Simulation summary

compound & space group & system & method & result \\
\hline
AlOI & Pca2$_1$ & - & HSE06 with spin-orbit coupling & theoretical E$_g$ 2.51 eV \\
Bi$_2$SnSe$_4$ & R3m & - & r2SCAN+rVV10 & theoretical density 6.87 g cm⁻³; E$_{compound}$ − E$_{competing}$ phases 35 meV per atom; E$_{coh}$ 3.18 eV per atom; N(E$_F$) 0.00 per eV per atom \\
Sr$_3$Tl & Pm$\bar{3}$m & - & DFT-r2SCAN & theoretical E$_g$ 0.00 eV \\
KLuS$_2$ & R$\bar{3}$m & - & DFT-HSE06 & theoretical minimum direct energy gap 4.27 eV; theoretical density 4.63 g cm⁻³; E$_{compound}$ − E$_{competing}$ phases -175 meV per atom \\
YHO & P4$_2$/mmc & - & DFT-r2SCAN & theoretical density 4.76 g cm⁻³; E$_{compound}$ − E$_{competing}$ phases 16 meV per atom; E$_{coh}$ 5.58 eV per atom \\
CsHg$_2$ScCl$_6$ & C2/m & - & DFT-r2SCAN & high-frequency dielectric constant ε$_∞$ (r2SCAN) 4.01 \\
Mn3As2 & Pn-3m & - & r2SCAN+rVV10, averaged at 300 K & mean hole effective mass m$_h$* 1.30 m_e \\
rock-salt KH & - & start: r²SCAN & GW (G0W0 from r2SCAN) & theoretical E$_g$ 6.32 eV \\